DFT results

Compound & Space group & Case & Theory & Result & experimental value \\
\hline
ordered Sc0.5In0.5N & C2/m, #12 & - & DFT-PBE & unit cell dimension a 16.91 angstrom; unit-cell parameter b 3.265 angstrom; c 5.656 angstrom; density 6.327 g/cm³; mean nearest-neighbour distance 2.285 angstrom; lattice angle β of the conventional cell 108.8 degrees & - \\
ScAlB2N4 & Pm & -3% uniaxial strain along [001] & DFT-PBEsol & unit cell dimension a 4.483 angstrom; unit-cell parameter b 2.896 angstrom; c 5.194 angstrom; density 3.688 g/cm³; mean nearest-neighbour distance 1.635 angstrom; minimum first-shell coordination distance d_min of B 1.493 angstrom & - \\
Sr2CP2Cl2 & C2/m & - & DFT-PBE & unit cell dimension a 8.758 angstrom; unit-cell parameter b 5.222 angstrom; c 8.775 angstrom; density 2.748 g/cm³; mean nearest-neighbour distance 2.379 angstrom; lattice angle β of the conventional cell 105.5 degrees & - \\
CoNiGeSi & Pmm2 & +1.2% biaxial strain in the (010) plane & DFT-PBEsol & unit cell dimension a 3.004 angstrom; unit-cell parameter b 3.292 angstrom; c 4.811 angstrom; density 7.620 g/cm³; mean nearest-neighbour distance 2.368 angstrom; minimum first-shell coordination distance d_min of Ni 2.371 angstrom & - \\
Ti-Co-Ga compound Ti6Co7Ga16 & Fm-3m, #225 & - & DFT-PBE & unit cell dimension a 11.82 angstrom & - \\
MAX-phase Ti2AlN & - & -2% equibiaxial strain in (0001) & DFT-PBEsol & unit cell dimension a 2.905 angstrom; c 13.69 angstrom; density 4.540 g/cm³; mean nearest-neighbour distance 2.236 angstrom; minimum first-shell coordination distance d_min of N 2.046 angstrom; maximum first-shell bond length around nitrogen 2.046 angstrom & unstrained Ti2AlN (H phase, P63/mmc): density 4.31 g/cm³ (298 K, from X-ray lattice parameters); unstrained Ti2AlN (P63/mmc): a = 2.99, c = 13.61 Å \\
V5CN4 & R-3m, #166 & at 6 gigapascals & DFT-r2SCAN & unit cell dimension a 2.890 angstrom; c 35.40 angstrom; density 6.281 g/cm³; mean nearest-neighbour distance 2.029 angstrom; minimum first-shell coordination distance d_min of N 2.029 angstrom; maximum first-shell bond length around nitrogen 2.093 angstrom & - \\
zinc lanthanum tantalum nitride Zn2LaTaN4 & I-4m2, #119 & at 6 gigapascals & DFT-PBEsol & unit cell dimension a 4.322 angstrom; c 10.62 angstrom; density 8.482 g/cm³; mean nearest-neighbour distance 2.137 angstrom; ⟨dNN⟩ (Zn site, 4-fold coordination) 2.204 angstrom & - \\
bismuth ruthenium iron oxide Bi2RuFeO6 & R3, #146 & -1% equibiaxial strain in (0001) & DFT-PBEsol & unit cell dimension a 5.562 angstrom; c 13.56 angstrom; density 9.203 g/cm³; mean nearest-neighbour distance 2.061 angstrom; minimum first-shell coordination distance d_min of Bi 2.331 angstrom; maximum first-shell bond length around bismuth 2.408 angstrom & - \\
Hf2Ti3CN4 & R3m, #160 & -3% equibiaxial strain in (0001) & DFT-PBE & unit cell dimension a 3.023 angstrom; c 38.69 angstrom; density 9.250 g/cm³; mean nearest-neighbour distance 2.154 angstrom; minimum first-shell coordination distance d_min of N 2.122 angstrom; maximum first-shell bond length around nitrogen 2.255 angstrom & - \\
GeSi5C5Sn & P3m1 & +1.2% biaxial strain in the (0001) plane & rev-vdW-DF2 & unit cell dimension a 3.127 angstrom; c 18.83 angstrom; density 4.079 g/cm³; mean nearest-neighbour distance 1.984 angstrom; minimum first-shell coordination distance d_min of Ge 2.502 angstrom; maximum first-shell bond length around germanium 2.502 angstrom & - \\
ordered Sn0.5Ge0.5 & R3m, #160 & +0.5% equibiaxial strain in (0001) & DFT-PBEsol & unit cell dimension a 4.338 angstrom; c 42.58 angstrom; density 5.495 g/cm³; mean nearest-neighbour distance 2.632 angstrom; minimum first-shell coordination distance d_min of Sn 2.633 angstrom; maximum first-shell bond length around tin 2.759 angstrom & - \\